Simulation summary

1. trigonal Ba1 O6 Sb2 (space group P-31m): r2SCAN, with faces that a learned potential relaxed and DFT didn't E_f (5 nm NP, from slabs relaxed by MLIP, not DFT) -1.946 eV/atom